At the r2SCAN ΔSCF level, Si-site P neighboring C-site S (P(Si)–S(C)) in 4H-SiC (4H polytype, charge +1, on the Si site with 4 C at 1.88 to 1.89 Å and the C site with 4 Si at 1.88 to 1.90 Å, atom: C with 1 P at 1.81 Å and 3 Si at 1.89 to 1.91 Å, 1.8 Å from the defect) (remark: such values missed their lab check) shows a C 1s XPS chemical shift vs. the equivalent site in the defect-free crystal of 0.83 eV, a C 1s core-level shift with respect to the site-averaged pristine bulk value of 0.80 eV, an initial-state term of ΔEB(C 1s) (defective minus perfect crystal, same site) of 0.97 eV and a final-state term of the C 1s CLS (referenced to the equivalent site in the defect-free bulk) of -0.14 eV.

At the PBEsol ΔSCF on r2SCAN+rVV10 geometries level, a C atom (in C5HF6O2; bonded to O and 2 C; one of 2 alike) of reacted hexafluoroacetylacetone (enol) (split into C5HF6O2 (on Ti) and H (on O)) on bare TiO₂ anatase (101) surface (coverage 0.86 × 10¹⁴ cm⁻²) (remark: not checked against measurements; other products may be lower; less sure, as electrons probably drifted into a level that the hole pulls down) shows a core-level C 1s binding-energy shift (relative to C bonded to O and 2 C in gaseous Hhfac, a mean over 2 such atoms) of -1.54 eV.

According to PBEsol ΔSCF on r2SCAN+rVV10 geometries, a C atom (in C9H21O3Ti; bonded to H, O and 2 C; one of 3 alike) of the adsorbed product of the step O-SiMe3* + Ti(OiPr)4 → O-Ti(OiPr)3* + SiMe3(OiPr) (earlier: SiMe3(NMe2) binds at O-H and loses NMe2 as HNMe2) on α-cristobalite SiO₂(101) surface with 4.9 single silanol groups per nm² (coverage 0.61 × 10¹⁴ cm⁻²) (remark: not checked against measurements; the product may have lower forms) has a core-level C 1s binding-energy shift (relative to C bonded to H, O and 2 C in gaseous Ti(OiPr)4) of 0.36 eV.

According to HSE06 ΔSCF on r2SCAN+rVV10 geometries, a C atom (bonded to 3 H and C; one of 2 alike) of intact adsorbed SiH3(NEt2) on a-HfO₂ functionalized with OH at 6.7 groups/nm² (coverage 0.84 × 10¹⁴ cm⁻²) (remark: not checked against measurements; one small patch, and a learned potential made the glass) has a core-level C 1s binding-energy shift (relative to C bonded to 3 H and C in gaseous SiH3(NEt2)) of -1.02 eV.

According to r2SCAN ΔSCF on r2SCAN+rVV10 geometries, a C atom (bonded to 3 H and C; one of 4 alike) of intact adsorbed Hf(NEtMe)4 on clean, distorted cubic TaN(100) surface (coverage 0.65 × 10¹⁴ cm⁻²) (remark: not checked against measurements; the thin slab distorts; the surface is metastable, as it has a lower form; the slab is probably too thin, so it may be 0.4 eV off; the hole is probably overscreened in this small cell; a charge-transfer final state, so the main line may lie higher) has a core-level C 1s binding-energy shift (relative to C bonded to 3 H and C in gaseous Hf(NEtMe)4, after adding the adsorbate-free surface's work function) of -0.27 eV and a final-state (screening) part of the C 1s shift (relative to C bonded to 3 H and C in gaseous Hf(NEtMe)4, after adding the adsorbate-free surface's work function) of -1.31 eV.

According to PBEsol ΔSCF on r2SCAN+rVV10 geometries, a C atom (in C2H5; bonded to 3 H and C) of reacted ZnEt2 (split into C2H6OZn (with OH from the slab, on O) and C2H5 (on Ge)) on Ge(100)-(2×1) with every dimer capped by one OH and one H, the OH groups aligned on one side of the row (coverage 0.78 × 10¹⁴ cm⁻²) (remark: not checked against measurements; other products may be lower) has a ΔBE(C 1s) relative to the C bonded to 3 H and C in gaseous diethylzinc of -1.26 eV.

At the r2SCAN ΔSCF on r2SCAN+rVV10 geometries level, a C atom (bonded to 3 C and Ru) of intact adsorbed Ru(EtCp)2 on bare Mo(110) surface (coverage 0.89 × 10¹⁴ cm⁻²) (remark: not checked against measurements; partly dissociated, with a bond stretched by over 18%) shows a core-level C 1s binding-energy shift (relative to C bonded to 3 C and Ru in gaseous Ru(EtCp)2, after adding the adsorbate-free surface's work function) of -0.48 eV, an initial-state part of the C 1s shift (relative to C bonded to 3 C and Ru in gaseous Ru(EtCp)2, after adding the adsorbate-free surface's work function) of 1.63 eV and a final-state (screening) part of the C 1s shift (relative to C bonded to 3 C and Ru in gaseous Ru(EtCp)2, after adding the adsorbate-free surface's work function) of -2.11 eV.

According to RPBE ΔSCF on r2SCAN+rVV10 geometries, a C atom (bonded to 3 H and Si; one of 3 alike) of intact adsorbed SiMe3F on Ir(111)-(2×2) with 0.25 ML of O in fcc sites (coverage 0.98 × 10¹⁴ cm⁻²) (remark: not checked against measurements; the hole is probably overscreened in this small cell) has a core-level C 1s binding-energy shift (relative to C bonded to 3 H and Si in gaseous SiMe3F, after adding the adsorbate-free surface's work function) of -0.52 eV.

According to r2SCAN ΔSCF on r2SCAN+rVV10 geometries, a C atom (in C5H5; bonded to H and 2 C, and to 2 Ta of the surface; one of 4 alike) of the adsorbed product of the step RuCp2 → Ru(C5H5)* + C5H5* on bare Ta(110) surface (coverage 0.81 × 10¹⁴ cm⁻²) (remark: not checked against measurements; the product may have lower forms) has a work-function-corrected C 1s BE shift (adsorbate-free surface Φ added) relative to C bonded to H, 2 C and Ru in gas-phase Ru(C5H5)2 of -1.13 eV, an initial-state part of the C 1s shift (relative to C bonded to H, 2 C and Ru in gaseous RuCp2, after adding the adsorbate-free surface's work function) of 1.42 eV and a final-state (screening) part of the C 1s shift (relative to C bonded to H, 2 C and Ru in gaseous RuCp2, after adding the adsorbate-free surface's work function) of -2.55 eV.

At the PBEsol ΔSCF on r2SCAN+rVV10 geometries level, a C atom (in a molecule with no bond to the surface; bonded to H, O and C) of intact adsorbed benzaldehyde on hydroxylated α-Al2O3(0001), with 15.3 bridging OH per nm² (coverage 0.73 per nm²) (remark: not checked against measurements; less sure, as electrons probably drifted into a level that the hole pulls down) shows a core-level C 1s binding-energy shift (relative to C bonded to H, O and C in gaseous benzaldehyde) of -1.40 eV.

At the r2SCAN ΔSCF on r2SCAN+rVV10 geometries level, a C atom (bonded to H and 2 C, and to 2 W of the surface; one of 3 alike) of intact adsorbed HfCp(NMe2)3 on bare W(110) (coverage 0.88 per nm²) (remark: not checked against measurements; partly dissociated, with a bond stretched by over 18%) shows a core-level C 1s binding-energy shift (relative to C bonded to H, 2 C and Hf in gaseous HfCp(NMe2)3, after adding the adsorbate-free surface's work function) of -0.86 eV, an initial-state part of the C 1s shift (relative to C bonded to H, 2 C and Hf in gaseous HfCp(NMe2)3, after adding the adsorbate-free surface's work function) of 1.76 eV and a final-state (screening) part of the C 1s shift (relative to C bonded to H, 2 C and Hf in gaseous HfCp(NMe2)3, after adding the adsorbate-free surface's work function) of -2.62 eV.

At the HSE06 ΔSCF on r2SCAN+rVV10 geometries level, a C atom (bonded to H and 2 N) of intact adsorbed imidazole on OH-terminated m-ZrO₂(1̄11) (4.5 bridging OH nm⁻²) (coverage 0.75 × 10¹⁴ cm⁻²) (remark: not checked against measurements) shows a core-level C 1s binding-energy shift (relative to C bonded to H and 2 N in gaseous imidazole) of -0.33 eV.